DFT results

the aqueous cleavage of the Ge-H bond of GeH(SiH3)2-H (a cluster model of SiGe) by HF2⁻, 3 further explicit waters, etchant at 1 mol/L, direct path with no adduct by PBE0-D3(BJ)/SMD//B3LYP-D4 (remark: this method missed its lab check; the change with temperature is unreliable; ωB97M-V's barriers for Ge and SiGe are far above those from measured etch rates) -> lg(k/s⁻¹) per bond from Eyring theory at 80 °C and c(etchant) = 1 mol/L -8.7
aqueous cleavage of the Si-O bond of Si(CH=CH2)(OH)2-OSiH3 (a cluster model of a low-k film or a silane's monolayer) by F⁻, with 3 extra explicit water molecules and 1 M etchant, via an associative route by PBE0-D3(BJ)/SMD//B3LYP-D4 (remark: this method missed its lab check; the change with temperature is unreliable) -> lg(k/s⁻¹) per bond from Eyring theory at 80 °C and c(etchant) = 1 mol/L 2.0
aqueous-phase scission of the germanium–oxygen bond in Ge(OH)F2-OGe(OH)3 (a molecular model for GeO2) by H3PO4, with 3 extra explicit water molecules and 1 M etchant, via an associative route by ωB97M-V/C-PCM//B3LYP-D4 (remark: this method missed its lab check; the change with temperature is unreliable) -> lg(k/s⁻¹) per bond from Eyring theory at 80 °C and c(etchant) = 1 mol/L 6.7, lg(k/s⁻¹) per bond from Eyring theory at 160 °C and c(etchant) = 1 mol/L 7.5
Si–N bond cleavage in Si(OH)3-NH2 (silicon nitride cluster model) via acid hydrolysis with aqueous H3O⁺, with 2 extra explicit water molecules and 1 M etchant, via an associative route by ωB97M-V/C-PCM//B3LYP-D4 (remark: this method missed its lab check; the change with temperature is unreliable; ωB97M-V's Si-N barriers are far below those from measured etch rates) -> lg(k/s⁻¹) per bond from Eyring theory at 80 °C and c(etchant) = 1 mol/L 7.6, lg(k/s⁻¹) per bond from Eyring theory at 160 °C and c(etchant) = 1 mol/L 8.7